First-principles data

VO2(R) by DFT-PBE → density of states within about 0.2 eV of the Fermi level 0.512 states/eV per atom, spin polarisation near the Fermi level 96.56 %, largest spin moment on one atom 0.839 μB
Co4HfZrSi4 [C2/m, monoclinic], under uniaxial strain of +0.75% in the [001] direction by WC → density of states within about 0.2 eV of the Fermi level 0.553 states/eV per atom
HfZrN2 [P-6m2] by LAK → density of states within about 0.2 eV of the Fermi level 0.257 states/eV per atom
FeCoAgPb [F-43m, cubic], at 6 GPa by DFT-PBE (remark: doubtful) → density of states within about 0.2 eV of the Fermi level 0.515 states/eV per atom, spin polarisation near the Fermi level -23.29 %